Computed values

* YIn2GaN4 (Pmm2): PET-OMAD-S (machine-learned potential) volume 15 Å³ per atom
* trigonal AlSiCN (P3m1, no. 156), under biaxial strain of -3% in the (11-20) plane: PBEsol+D3(BJ) calculated smallest direct gap 4.345 eV
* tetragonal Nb4CuSn (I422, no. 97): r²SCAN lowest optical phonon at the zone centre (negative if imaginary) 89.93 cm⁻¹
* Hf2V3Ni (R-3m): optB88-vdW density of states within about 0.2 eV of the Fermi level 0.994 states/eV per atom
* tetragonal Al4SnSb2Te (I-42m, no. 121): HSE formation energy -0.2 eV per atom
* monoclinic Ba3MoO6 (C2/m, no. 12): AM05 electron effective mass 0.82 electron masses
* zinc-blende ZnS (F-43m, no. 216), under biaxial strain of +1% in the (110) plane: r²SCAN energy relative to the unstrained cell 1.647 meV/atom, mean in-plane stress, positive in tension 1.452 GPa
* monoclinic Ba2PbSnSe3S (Pm, no. 6), uniaxial [001] strain of +2%: GGA-PBEsol (remark: without LO-TO splitting) highest zone-center phonon 192 cm⁻¹
* hexagonal Y3ZnGa3Ge2 (P-62m, no. 189): HSE density of states within about 0.2 eV of the Fermi level 0.253 states/eV per atom
* Sc3GaN4 (I4/mmm): r²SCAN calculated band gap 1.0 eV
* K2MgPbTe4 (I-42m): PET-OMAD-S (machine-learned potential) (remark: without LO-TO splitting) highest zone-center phonon 233 cm⁻¹
* PdS2F (C2221): HISS volume 16 Å³ per atom